{"formula": "barium bismuth oxide (BaBi2O6)", "sg": "P-31m", "case": "(10-11) surface, 14.8-Å-thick slab", "xc": "PBEsol", "electron affinity [eV]": 5.57}
{"formula": "CdInAsS", "sg": "R3m", "case": "(11-20) surface, 6.3-Å-thick slab", "xc": "PBEsol", "electron affinity [eV]": 4.17}
{"formula": "In2NAs", "sg": "Pmc21", "case": "(110) surface, 16.9-Å-thick slab", "xc": "r2SCAN", "electron affinity [eV]": 4.75}
{"formula": "barium lead selenide (BaPb4Se5)", "sg": "Immm", "case": "(010) surface, 12.4-Å-thick slab", "xc": "PBEsol", "electron affinity [eV]": 3.22}
{"formula": "Cd4HgS3Te2", "sg": "Cm", "case": "(010) surface, 6.5 Å film", "xc": "HISS", "electron affinity [eV]": 3.66}
{"formula": "magnesium tin oxide (MgSnO2)", "sg": "Pmm2", "case": "2D sheet, layer number N = 1", "xc": "r2SCAN+rVV10", "remark": "doubtful", "electron affinity [eV]": 1.99}
{"formula": "titanium telluride (TiTe)", "sg": "Pnma", "case": "(100) surface, 10.1-Å-thick slab", "xc": "HISS+SOC", "remark": "doubtful", "electron affinity [eV]": 4.53}
{"formula": "LiSnBr3", "case": "neutral Sn vacancy in a sheet, 20-atom cell", "xc": "PBEsol", "remark": "doubtful", "electron affinity [eV]": 5.31}
{"formula": "AgIn2SbTe2", "sg": "Cmc21", "case": "(100) surface, 13.7-Å-thick slab", "xc": "HISS", "electron affinity [eV]": 3.89}
{"formula": "Hg3STe2", "sg": "Cmc21", "case": "(100) surface, 6.7-Å-thick slab", "xc": "HSE03", "electron affinity [eV]": 4.06}
{"formula": "LuBiO2", "sg": "R-3m", "case": "(11-20) surface, 6.8 Å film", "xc": "r2SCAN+D3(BJ)", "electron affinity [eV]": 2.63}
{"formula": "HgZn2S2Se", "sg": "P3m1", "case": "(11-20) surface, 9.9 Å film", "xc": "LDA", "electron affinity [eV]": 4.72}
{"formula": "BSe", "case": "gallium atom occupying a boron lattice site in a sheet, 1 in every 32 substituted", "xc": "HSE06", "electron affinity [eV]": 2.49}
{"formula": "ZrGe2O6", "case": "(10-11) slab, thickness ≈ 12 Å, indices referred to the ordered cell", "xc": "SOGGA", "electron affinity [eV]": 3.85}
{"formula": "calcium magnesium sulfide (Ca2MgS3)", "sg": "Immm", "case": "(001) surface, 11.6-Å-thick slab", "xc": "PBEsol", "electron affinity [eV]": 1.87}
{"formula": "Cd2SnO4", "sg": "C2/m", "case": "(110) surface, 12.5 Å film", "xc": "r2SCAN+rVV10", "electron affinity [eV]": 5.33}
{"formula": "intermetallic Ba2MgBi2", "sg": "Cmc21", "case": "(100) surface, 9.9-Å-thick slab", "xc": "LDA", "electron affinity [eV]": 3.29}
{"formula": "Ge5Si", "sg": "C2/m", "case": "(001) surface, H-capped slab of thickness 10.2 Å", "xc": "HSE06", "electron affinity [eV]": 3.19}
{"formula": "YCuO3", "sg": "Pbcm", "case": "(010) surface, 6.1 Å film", "xc": "HSE06", "electron affinity [eV]": 4.42}
{"formula": "RaAgPoF", "sg": "P4/nmm", "case": "(100) surface, 9.4 Å film", "xc": "PBEsol", "electron affinity [eV]": 2.92}
{"formula": "Al2NP", "sg": "Pmc21", "case": "(110) surface, 9.0-Å-thick slab", "xc": "r2SCAN", "electron affinity [eV]": 3.27}
{"formula": "indium gallium phosphide (In5GaP6)", "sg": "C2", "case": "(100) surface, 12.3-Å-thick slab", "xc": "HSE06", "electron affinity [eV]": 3.72}
{"formula": "radium silver tin selenide (RaAg2SnSe4)", "sg": "I222", "case": "(001) surface, 8.5-Å-thick slab", "xc": "BEEF-vdW", "electron affinity [eV]": 4.33}
{"formula": "BaSrBiAt", "sg": "R3m", "case": "(11-20) surface, 5.0-Å-thick slab", "xc": "sX-LDA", "electron affinity [eV]": 2.75}
{"formula": "HgZn3Te4", "sg": "Cm", "case": "(010) surface, 4.4 Å film", "xc": "PBEsol", "electron affinity [eV]": 3.35}
{"formula": "platinum tin sulfide (PtSnS)", "sg": "Pca21", "case": "(100) surface, 6.1-Å-thick slab", "xc": "r2SCAN", "electron affinity [eV]": 4.59}
{"formula": "strontium molybdenum oxide (SrMoO4)", "sg": "P21/c", "case": "(001) surface, 3.5-Å-thick slab", "xc": "HISS", "electron affinity [eV]": 2.19}
{"formula": "calcium tin selenide (Ca3SnSe4)", "sg": "P4/mmm", "case": "(110) surface, 14.7-Å-thick slab", "xc": "PBEsol", "electron affinity [eV]": 3.16}
{"formula": "MgZn2O3", "sg": "P-3m1", "case": "(11-20) surface, 7.5 Å film", "xc": "HISS", "electron affinity [eV]": 3.29}
{"formula": "RhTeBr", "sg": "C2/m", "case": "sheet, 3 layers", "xc": "LDA", "electron affinity [eV]": 4.71}
{"formula": "TlTaSe3", "sg": "Pnma", "case": "(010) surface, 7.2 Å film", "xc": "PBEsol", "electron affinity [eV]": 4.20}
{"formula": "cadmium mercury telluride (Cd2HgTe3)", "sg": "Cmc21", "case": "(110) surface, 13.8-Å-thick slab", "xc": "r2SCAN+rVV10", "electron affinity [eV]": 4.05}